First-principles data

| Compound | Space group | Method | Result | measured |
|---|---|---|---|---|
| D8m pentamolybdenum trisilicide | - | r²SCAN | formation enthalpy -0.40 eV atom⁻¹ | formation enthalpy -285 kJ/mol (298 K) |
| lutetium vanadium oxide (Lu2VO5) | C2/c | r2SCAN+U | mass density 7.50 g cm⁻³; energy above the convex hull of competing phases 79 meV/atom | - |